Calculated properties

compound & symmetry & case & functional & remark & result \\
\hline
K2TaSnO6 & Fm-3m, #225 & In-on-Sn substitution (InSn), 1/4 substitution & OFR2 & - & density of states within about 0.4 eV of the Fermi energy 0.610 states/eV per atom \\
GaAl7P8 & P-42m & neutral Al vacancy (site 3 of 4), 64-atom cell & TASK & - & total magnetization of the cell 2.97 μB; maximum spin magnetic moment on a single atom 0.302 μB \\
CaAg2SiSe4 & I222 & (100) surface, 14.1 Å film & DFT-r2SCAN & - & E_vac − E_CBM 4.5 eV \\
Pd5Ni & R32, #155 & (10-10) surface plane, 4.0 Å thick film & vdW-DF2 & doubtful: it includes the strain energy of another functional's geometry & specific surface energy 1.2 J/m2 \\
double perovskite Sr2AlTaO6 & Fm-3m, #225 & Sn-on-Ta substitution (SnTa), 1/4 substitution & MS0 & doubtful & total magnetization of the cell 0.333 μB; maximum spin magnetic moment on a single atom 0.028 μB \\
Mo2CuAl3 & P63/mmc & - & DFT-HSE06 & - & calculated bandgap 0.0 eV \\
Mg2Pd & I4/mcm, #140 & - & DFT-HSE06 & doubtful & density of states within about 0.2 eV of the Fermi energy 0.218 states/eV per atom \\
HfTa4Nb5 & P4/mmm, #123 & (101) surface plane, 12.9 Å thick film & DFT-r2SCAN & - & density of states within about 0.2 eV of the Fermi energy 1.131 states/eV per atom \\
Sc2PAs & P63/mmc, #194 & - & AM05 & - & calculated bandgap 0.0 eV \\
YSc7N8 & Fm-3m, #225 & neutral Sc vacancy (VSc) (site 1 of 2), 32-atom simulation cell & DFT-PBEsol & - & calculated energy gap between occupied and unoccupied states 0.000 eV \\
AgAl7 & R-3m, #166 & In-on-Al substitution (InAl) (site 1 of 4), 1/28 substitution & DFT-r2SCAN & - & density of states within about 0.4 eV of the Fermi energy 0.336 states/eV per atom \\
Ti5Ga2C3 & R-3m, #166 & neutral Ti vacancy (VTi) (site 1 of 3), 40-atom simulation cell & DFT-r2SCAN & - & density of states within about 0.4 eV of the Fermi energy 0.357 states/eV per atom \\
Pt8Te & I4/mmm, #139 & (001) surface plane, 4.0 Å thick film & r2SCAN+SOC & doubtful: it includes the strain energy of another functional's geometry & specific surface energy 1.6 J/m2 \\
CsKCa2Sb2 & P4mm, #99 & - & AK13 & doubtful & effective mass of electrons 2.37 mₑ \\
Pt4Ni3Ga & I4/mmm, #139 & (100) surface plane, 5.8 Å thick film & DFT-HSE06 & - & calculated bandgap 0.0 eV \\
Cu3AsS2Se2 & Fmm2 & P substituting for As, 1 in 4 & DFT (LDA) & doubtful: it includes the strain energy of another functional's geometry & substitution energy -0.3 eV \\